Simulation summary

Formula, Space group, Method, Average static dielectric constant, Average polar phonon energy [meV], ⟨ħω_ph⟩ [meV]
tetragonal SrS3, "P-421m, no. 113", DFT-r2SCAN, 13.3, 23, 24
AgCd2InS4, I-42m, DFT-r2SCAN, 9.2, 35, 22
chalcopyrite MgSnAs2, I-42d, DFT-r2SCAN, 12.0, 32, 22
triclinic Al4Sr3O9, "P-1, no. 2", DFT-r2SCAN, 8.3, 53, 50